MACE-MPA-0 (machine-learned potential) gives Zn4S3Te (Cm) a volume per atom of 22.4 Å^3/atom. PET-OMat-S (machine-learned potential) gives trigonal RuSiV (#157) (remark: doubtful; without LO-TO splitting) a top zone-centre optical mode of 473 cm^-1. MACE-MPA-0+D3(BJ) (machine-learned potential) gives trigonal ordered W0.75Mo0.25S1.75Se0.25 (#156) (-1% biaxial strain in the (0001) plane) a volume per atom of 17.9 Å^3/atom. revPBE predicts that zinc-blende SiGe (F-43m) (+2.25% shear strain between [110] and [001]) has a strain energy of 2.350 meV/atom and a stress in shear of 1.505 GPa.